Computed values

At the optB88-vdW//rev-vdW-DF2 level, the H-elimination step cyclo[CH2CH2CH2CHCH]* → cyclo[CH2CH2CHCHCH]* + H* on an Ir(111) slab (remark: the same calculation in rev-vdW-DF2 missed its lab check) shows a barrier height from the adsorbed reactant to the transition state of 0.61 eV and a TS energy vs. gas-phase reactant of -0.91 eV.